{"compound": "ordered CdSe0.5Te0.5", "space_group": "Pmc21, orthorhombic", "method": "PET-OMat-S (machine-learned potential)", "E_form [eV per atom]": -0.53}
{"compound": "HfNb2Si2C5", "space_group": "R3m, rhombohedral", "method": "DFT-LDA", "density of states N(E) averaged over approximately E_F ± 0.2 eV [states/eV per atom]": 0.378}